First-principles data

With r2SCAN meta-GGA, we obtain for CaZn2Ga2 [I4/mmm] a unscreened plasma energy of free electrons of 7.03 eV, a least unscreened plasma energy over polarisations of 6.37 eV, a lowest plasmon of 13.10 eV, a plasmonic quality −ε1/ε2 at 633 nm of 0.77, a sunlight absorbed by an opaque piece of 33 % and a daylight through a 10 nm film of 28 %.

With r2SCAN meta-GGA, we obtain for AgPdO2 [No. 47] a unscreened plasma energy of free electrons of 3.18 eV, a least unscreened plasma energy over polarisations of 1.79 eV, a lowest plasmon of 2.03 eV, an interband onset of 0.73 eV, a width of clear window above plasmon of 0.61 eV and a sunlight absorbed by an opaque piece of 64 %.

Calculations on SrLaZnGa [No. 216] with r2SCAN meta-GGA yield a unscreened plasma energy of free electrons of 3.13 eV, a lowest plasmon of 10.97 eV, a plasmonic quality −ε1/ε2 at 633 nm of 0.22, a sunlight absorbed by an opaque piece of 38 %, a daylight through a 10 nm film of 21 % and a mean interband ε2 from 800 to 2500 nm of 35.

With r2SCAN+rVV10, we obtain for Ca2IrSb2 [No. 12] a unscreened plasma energy of free electrons of 2.96 eV, a least unscreened plasma energy over polarisations of 1.94 eV, a lowest plasmon of 14.20 eV, a sunlight absorbed by an opaque piece of 55 %, a daylight through a 10 nm film of 36 % and a width of hyperbolic range of 0.00 eV.

Calculations on Y9C4OI8 [No. 59] with r2SCAN+rVV10 yield a unscreened plasma energy of free electrons of 1.24 eV, a least unscreened plasma energy over polarisations of 0.16 eV, a lowest plasmon of 16.19 eV, an interband onset of 0.69 eV, a sunlight absorbed by an opaque piece of 78 % and a daylight through a 10 nm film of 70 %.

Calculations on Y3Pd2AgIn3 [No. 189] with r2SCAN meta-GGA yield a unscreened plasma energy of free electrons of 3.65 eV, a least unscreened plasma energy over polarisations of 2.82 eV, a lowest plasmon of 12.02 eV, a sunlight absorbed by an opaque piece of 43 %, a daylight through a 10 nm film of 24 % and a width of hyperbolic range of 0.00 eV.

With r2SCAN meta-GGA, we obtain for Pt2Ge5 [No. 15] a unscreened plasma energy of free electrons of 3.43 eV, a least unscreened plasma energy over polarisations of 2.23 eV, a lowest plasmon of 18.14 eV, a sunlight absorbed by an opaque piece of 41 %, a daylight through a 10 nm film of 15 % and a width of hyperbolic range of 0.00 eV.

Calculations on La6CSe3S2 [No. 12] with r2SCAN+rVV10 yield a unscreened plasma energy of free electrons of 3.31 eV, a least unscreened plasma energy over polarisations of 2.90 eV, a lowest plasmon of 11.66 eV, a sunlight absorbed by an opaque piece of 56 %, a daylight through a 10 nm film of 75 % and a width of hyperbolic range of 0.00 eV.

Calculations on Mg4Ag3Al [P4/mmm] with r2SCAN meta-GGA yield a unscreened plasma energy of free electrons of 7.28 eV, a least unscreened plasma energy over polarisations of 7.11 eV, a lowest plasmon of 9.46 eV, a plasmonic quality −ε1/ε2 at 633 nm of 1.5, a sunlight absorbed by an opaque piece of 18 % and a daylight through a 10 nm film of 20 %.

Calculations on Ag2Al [No. 8] with r2SCAN meta-GGA yield a unscreened plasma energy of free electrons of 6.98 eV, a least unscreened plasma energy over polarisations of 6.63 eV, a lowest plasmon of 10.24 eV, a plasmonic quality −ε1/ε2 at 633 nm of 0.56, a sunlight absorbed by an opaque piece of 26 % and a daylight through a 10 nm film of 22 %.

Calculations on BaCu2Au9 [No. 141] with r2SCAN meta-GGA yield a unscreened plasma energy of free electrons of 4.39 eV, a least unscreened plasma energy over polarisations of 4.13 eV, a plasmonic quality −ε1/ε2 at 633 nm of 1.2, a sunlight absorbed by an opaque piece of 29 %, a daylight through a 10 nm film of 42 % and a width of hyperbolic range of 0.00 eV.

Calculations on α-Mn-type Zr5Re24 with r2SCAN meta-GGA yield a unscreened plasma energy of free electrons of 1.77 eV, a sunlight absorbed by an opaque piece of 39 %, a daylight through a 10 nm film of 11 % and a mean interband ε2 from 800 to 2500 nm of 50.

With r2SCAN meta-GGA, we obtain for Ba2Rh3AuSn4 [No. 115] a unscreened plasma energy of free electrons of 3.87 eV, a least unscreened plasma energy over polarisations of 2.23 eV, a lowest plasmon of 11.23 eV, a plasmonic quality −ε1/ε2 at 633 nm of 0.60, a sunlight absorbed by an opaque piece of 38 % and a daylight through a 10 nm film of 41 %.

Calculations on Ca2MgZn2 [No. 71] with r2SCAN meta-GGA yield a unscreened plasma energy of free electrons of 5.05 eV, a least unscreened plasma energy over polarisations of 3.81 eV, a lowest plasmon of 10.31 eV, a plasmonic quality −ε1/ε2 at 633 nm of 2.1, a sunlight absorbed by an opaque piece of 22 % and a daylight through a 10 nm film of 47 %.

With r2SCAN meta-GGA, we obtain for La2PdGa7 [P-4m2] a unscreened plasma energy of free electrons of 3.47 eV, a least unscreened plasma energy over polarisations of 2.47 eV, a lowest plasmon of 13.44 eV, a plasmonic quality −ε1/ε2 at 633 nm of 0.24, a sunlight absorbed by an opaque piece of 37 % and a daylight through a 10 nm film of 17 %.

With r2SCAN meta-GGA, we obtain for Sc2Pd5Pt [No. 55] a unscreened plasma energy of free electrons of 4.52 eV, a least unscreened plasma energy over polarisations of 4.25 eV, a lowest plasmon of 9.04 eV, a sunlight absorbed by an opaque piece of 45 %, a daylight through a 10 nm film of 11 % and a width of hyperbolic range of 0.00 eV.

Calculations on RhIr3 [I4/mmm] with r2SCAN meta-GGA yield a unscreened plasma energy of free electrons of 9.14 eV, a least unscreened plasma energy over polarisations of 8.52 eV, a plasmonic quality −ε1/ε2 at 633 nm of 0.69, a sunlight absorbed by an opaque piece of 19 %, a daylight through a 10 nm film of 9 % and a width of hyperbolic range of 0.00 eV.

With r2SCAN meta-GGA, we obtain for MgAu4Zn2Sn [No. 166] a unscreened plasma energy of free electrons of 7.80 eV, a least unscreened plasma energy over polarisations of 7.63 eV, a lowest plasmon of 10.64 eV, a plasmonic quality −ε1/ε2 at 633 nm of 1.7, a sunlight absorbed by an opaque piece of 16 % and a daylight through a 10 nm film of 23 %.

With r2SCAN meta-GGA, we obtain for ScHfPt2 [No. 63] a unscreened plasma energy of free electrons of 4.11 eV, a least unscreened plasma energy over polarisations of 2.13 eV, a lowest plasmon of 13.20 eV, a plasmonic quality −ε1/ε2 at 633 nm of 0.41, a sunlight absorbed by an opaque piece of 42 % and a daylight through a 10 nm film of 33 %.

Calculations on Li2PdGa [No. 216] with r2SCAN meta-GGA yield a unscreened plasma energy of free electrons of 7.60 eV, a lowest plasmon of 7.46 eV, a plasmonic quality −ε1/ε2 at 633 nm of 4.0, a sunlight absorbed by an opaque piece of 17 %, a daylight through a 10 nm film of 55 % and a mean interband ε2 from 800 to 2500 nm of 25.

Calculations on niobium gallium carbide [No. 166] with r2SCAN meta-GGA yield a unscreened plasma energy of free electrons of 4.93 eV, a lowest plasmon of 18.30 eV, a sunlight absorbed by an opaque piece of 43 %, a daylight through a 10 nm film of 25 %, a width of hyperbolic range of 0.00 eV and a mean interband ε2 from 800 to 2500 nm of 35.

Calculations on Y2CuGa2 [No. 127] with r2SCAN meta-GGA yield a unscreened plasma energy of free electrons of 3.32 eV, a least unscreened plasma energy over polarisations of 3.03 eV, a lowest plasmon of 13.62 eV, a plasmonic quality −ε1/ε2 at 633 nm of 0.31, a sunlight absorbed by an opaque piece of 43 % and a daylight through a 10 nm film of 33 %.

Calculations on Sr2Pd5Cu5 [Pmmm] with r2SCAN meta-GGA yield a unscreened plasma energy of free electrons of 4.08 eV, a least unscreened plasma energy over polarisations of 3.44 eV, a lowest plasmon of 7.86 eV, a plasmonic quality −ε1/ε2 at 633 nm of 0.12, a sunlight absorbed by an opaque piece of 42 % and a daylight through a 10 nm film of 22 %.

Calculations on SrZrPt2 [No. 123] with r2SCAN meta-GGA yield a unscreened plasma energy of free electrons of 4.60 eV, a least unscreened plasma energy over polarisations of 3.66 eV, a lowest plasmon of 11.54 eV, a sunlight absorbed by an opaque piece of 44 %, a daylight through a 10 nm film of 33 % and a width of hyperbolic range of 0.00 eV.